First-principles data

At the r²SCAN+rVV10 level, Ta5B6 in Cmmm shows a magnetic moment per atom of 0.0 μB per atom.
According to r2SCAN, Sc5Hf3N8 in R-3m has a magnetic moment per atom of 0.0 μB per atom.